| Compound | Space group | Functional | Enthalpy of formation [eV/atom] | lab value |
|---|---|---|---|---|
| ZrNF | F-43m | PBEsol | -2.42 | - |
| Co3S4 | Fd-3m | MACE-MPA-0 (machine-learned potential) | -0.44 | formation enthalpy -359.2 kJ/mol (298 K) |